crystal & space group & case & functional & remark & WF [eV] \\
\hline
NbRuGe & P-6m2 & (11-20) surface, 10.6 Å film & r²SCAN+D3(BJ)+SOC & - & 4.44 \\
hexagonal FrSnAs & #186 & (10-10) slab, 14.6 Å thick film & HISS+SOC & doubtful & 2.87 \\
monoclinic RuNi$_{4}$Al$_{5}$ & #12 & (100) slab, 11.8 Å thick film & HISS & - & 4.20 \\
orthorhombic MgAg$_{2}$TeSe$_{4}$ & #74 & (110) slab, 11.1 Å thick film & HSE06 & - & 5.18 \\
hexagonal GdNiAl & #189 & (10-10) slab, 11.8 Å thick film & PBEsol & - & 3.00 \\
orthorhombic NbFeGe & #62 & (010) slab, 9.5 Å thick film & r2SCAN & - & 4.42 \\
MgZr6Bi2 & P-62m & (10-10) surface, 13.5 Å film & LDA & - & 3.33 \\
Ir2PdNi & R-3m & (11-20) surface, 6.7 Å film & r2SCAN & - & 4.83 \\